Calculated properties

crystal, space group, case, theory, remark, result, measured
Na₂NiO₂, R-3m, on the lattice of Ag2NiO2, r2SCAN, -, lowest optical phonon at the zone centre (negative if imaginary) 112.3 cm⁻¹, -
YPt5As, P4/mmm, -, LDA, doubtful: it includes the strain energy of another functional's geometry, formation energy -0.68 eV per atom, -
AgOSY, R-3m, on the lattice of YAgOSe, PBEsol, without LO-TO splitting, highest zone-center phonon 459 cm⁻¹, -
Mn₄RuTa, F-43m, -1% biaxial strain in the (111) plane, rVV10, -, volume 12.5 Å³ per atom, -
Fe2CoPtNi2, P4mm, "-2.4% biaxial strain in the (110) plane, other dimensions held", PBEsol, -, "density of states within about 0.2 eV of the Fermi level 1.002 states/eV per atom; spin polarisation near the Fermi level -51.73 %; largest spin moment on one atom 2.630 μB; energy relative to the unstrained cell 21.84 meV/atom; mean in-plane stress, positive in tension -13.35 GPa", -
Cs₂O₈PbSe₂, R-3m, -, MACE-MPA-0 (machine-learned potential), -, shear modulus (Hill average) 5.61 GPa; Young's modulus (Hill average) 15.31 GPa; elastic constant C11 42.72 GPa; elastic constant C12 26.19 GPa; elastic constant C13 8.92 GPa; elastic constant C33 18.88 GPa, -
CuGeTi₂, P4/mmm, +0.5% biaxial strain in the (001) plane, HSE06, without LO-TO splitting, highest zone-center phonon 331 cm⁻¹, -
InMnSn, Pmmm, -, PBEsol, -, bulk modulus 70 GPa, -
cubic perovskite BaMoO₃, Pm-3m, -, HSE12s+SOC, without LO-TO splitting, highest zone-center phonon 550 cm⁻¹, -
CNH₆F, R3m, +1.5% biaxial strain in the (0001) plane, DD-r2SCANH, -, calculated band gap 11.35 eV, -
Nb2TiSnS8, P-1, -, vdW-DF, -, formation energy -1.10 eV per atom, -
CdMg₂O₄Zn, P4mm, -3% biaxial strain in the (001) plane, r2SCAN, -, "energy relative to the unstrained cell 9.445 meV/atom; mean in-plane stress, positive in tension -4.181 GPa", -
AlCTa₂ MAX phase, -, -2% biaxial strain in the (11-20) plane, r2SCAN, without LO-TO splitting, highest zone-center phonon 703 cm⁻¹, -
SeTeZn₂, P3m1, -, HSE06, -, calculated smallest direct gap 1.447 eV; hole mass (harmonic mean over directions) 0.325 m_e, "ZnSe0.5Te0.5 (alloy, F-43m): band gap = 2.3 eV"
GeNiSr, P4/nmm, -, HSE06, -, calculated band gap 0.00 eV, -
Al₂Ir₂NiTa₃Zn, Amm2, -, MS-B86bl, doubtful: the cell isn't fully relaxed, volume 15.0 Å³ per atom, -
BiLaNi, F-43m, +2.4% shear strain between [001] and [110], HISS+SOC, -, lowest optical phonon at the zone centre (negative if imaginary) 105.5 cm⁻¹, -
NaHSe, P21/m, -, TASK, doubtful, hole mass (harmonic mean over directions) 0.953 m_e, -
AgBaGa₃, I4mm, -, MACE-MPA-0 (machine-learned potential), -, shear modulus (Hill average) 22.93 GPa; Young's modulus (Hill average) 58.45 GPa; elastic constant C11 69.48 GPa; elastic constant C12 20.60 GPa; elastic constant C13 35.30 GPa; elastic constant C33 70.65 GPa, -
Sn2Hg2ZnS5, I-4m2, -, MACE-MPA-0 (machine-learned potential), -, lowest optical phonon at the zone centre (negative if imaginary) -61.96 cm⁻¹, -
Ta₃VW₂, P4/mmm, -, PBEsol, -, volume 16.2 Å³ per atom, -
CRb, P-62m, -, r2SCAN+D4, -, lowest optical phonon at the zone centre (negative if imaginary) -38.82 cm⁻¹; mean electronic relative permittivity 2.649; long-wavelength refractive index (mean over directions) 1.628; birefringence (extraordinary less ordinary index) 0.088, -
Ge₂IrMg₄Rh, P-6m2, -, LDA, -, volume 16.8 Å³ per atom, -
Br₆HfLi₂, P-31m, -, HSE06+BSE, -, binding energy of the lowest direct exciton 1.496 eV; energy of the lowest bright exciton 3.283 eV; refractive index at 589 nm with excitons 2.095, -